Simulation summary

| formula | space group | case | theory | AMSET input high-frequency relative permittivity |
|---|---|---|---|---|
| AgAlGeTe4 | I-4 | temperature: 600, bands: hse06, carriers: holes, doping: 19 | perturbation theory (r²SCAN) | 10.2 |
| Si2TeS | P1 | temperature: 900, bands: hse06, carriers: holes, doping: 19 | perturbation theory (r²SCAN) | 7.8 |
| Ba4PdAs2 | Cc | - | perturbation theory (r²SCAN) | 11.3 |
| MgZnSb2 | Pca2_1 | temperature: 600, bands: hse06, carriers: holes, doping: 19 | perturbation theory (r²SCAN) | 17.6 |
| KMgBi | P4/nmm | temperature: 900, bands: hse06, carriers: holes, doping: 19 | perturbation theory (r²SCAN) | 8.0 |
| HgZn2S3 | Fdd2 | - | perturbation theory (r²SCAN) | 6.4 |
| ScGeSbTe4 | Pnma | - | perturbation theory (r²SCAN) | 15.7 |
| Li2SrZr2N4 | R-3m | temperature: 300, bands: hse06, carriers: electrons, doping: 19 | perturbation theory (r²SCAN) | 7.7 |
| C | Immm | - | perturbation theory (r²SCAN) | 5.3 |
| Na2ZnPbSn4 | Cc | temperature: 600, bands: hse06, carriers: holes, doping: 19 | perturbation theory (r²SCAN) | 27.3 |
| ZnSb2 | P2_1/c | temperature: 300, bands: hse06, carriers: holes, doping: 19 | perturbation theory (r²SCAN) | 13.9 |
| CuAuSiTe3 | Cc | temperature: 600, bands: hse06, carriers: electrons, doping: 19 | perturbation theory (r²SCAN) | 14.9 |
| Ag3TaTe4 | P-43m | temperature: 600, bands: hse06, carriers: electrons, doping: 19 | perturbation theory (r²SCAN) | 6.7 |
| Hg3ZnS4 | Pmn2_1 | - | perturbation theory (r²SCAN) | 8.2 |
| SnS2 | Fd-3m | - | perturbation theory (r²SCAN) | 6.4 |
| CdZnGe2O6 | R3 | temperature: 300, bands: hse06, carriers: electrons, doping: 19 | perturbation theory (r²SCAN) | 4.5 |
| SrNiO3 | C2/m | temperature: 600, bands: hse06, carriers: electrons, doping: 19 | perturbation theory (r²SCAN+U) | 8.0 |
| CdZnSb4 | P2_12_12_1 | temperature: 600, bands: hse06, carriers: electrons, doping: 19 | perturbation theory (r²SCAN) | 12.7 |
| CdZnSb2 | P2_12_12_1 | temperature: 600, bands: hse06, carriers: electrons, doping: 19 | perturbation theory (r²SCAN) | 22.1 |
| Zn11SiSb10 | P1 | temperature: 600, bands: hse06, carriers: holes, doping: 19 | perturbation theory (r²SCAN) | 24.9 |
| LaIr4Sn3Sb9 | R3 | temperature: 300, bands: hse06, carriers: electrons, doping: 19 | perturbation theory (r²SCAN) | 23.8 |
| AgCu3O2 | R-3m | temperature: 900, bands: hse06, carriers: holes, doping: 19 | perturbation theory (r²SCAN+U) | 6.9 |
| CuAuGa2Te4 | Pc | temperature: 600, bands: hse06, carriers: holes, doping: 19 | perturbation theory (r²SCAN) | 12.2 |
| YTa3S6 | P6_322 | temperature: 900, bands: hse06, carriers: holes, doping: 19 | perturbation theory (r²SCAN) | 11.4 |
| chalcopyrite CuBSe2 | I-42d | temperature: 900, bands: hse06, carriers: electrons, doping: 19 | perturbation theory (r²SCAN) | 8.8 |
| AuAsTe | C2/c | temperature: 600, bands: hse06, carriers: holes, doping: 19 | perturbation theory (r²SCAN) | 29.8 |
| NaMgBi | P4/nmm | temperature: 900, bands: hse06, carriers: holes, doping: 19 | perturbation theory (r²SCAN) | 9.8 |
| Zr10Rh9CuSn2Bi8 | P-4 | temperature: 900, bands: hse06, carriers: electrons, doping: 19 | perturbation theory (r²SCAN) | 18.3 |
| AuInSiTe4 | P222 | - | perturbation theory (r²SCAN) | 10.9 |
| Ag3CuSi2Te6 | P1 | - | perturbation theory (r²SCAN) | 12.2 |
| LiCuAsP3 | P-1 | temperature: 600, bands: hse06, carriers: holes, doping: 19 | perturbation theory (r²SCAN) | 11.6 |
| chalcopyrite InGaP2 | I-42d | temperature: 300, bands: hse06, carriers: holes, doping: 19 | perturbation theory (r²SCAN) | 9.5 |